Computed values

Task: estimate the DFT (r2SCAN) result for SrNi4Au8 [No. 139].
Answer: calculated electronic band gap 0.0 eV

Q: What does DFT (r2SCAN) give for Na4TlCe3S8 [R-3m]?
A: The calculated electronic band gap is 0.0 eV.